Computed values

At the r2SCAN+rVV10 level, the Ta2Se/1L zirconium diselenide contact shows a Wad (unrelaxed) of 0.417 J/m^2, an interlayer distance of 3.08 angstrom, a work function Φ of the contact of 3.79 eV and a shift of the vacuum level caused by the 2D overlayer of 1.33 eV.
According to r2SCAN+rVV10, the titanium nitride (100)/1L arsenene contact has a Wad (unrelaxed) of 0.855 J/m^2, an interlayer distance of 2.80 angstrom, a work function Φ of the contact of 2.87 eV and a shift of the vacuum level caused by the 2D overlayer of 0.946 eV.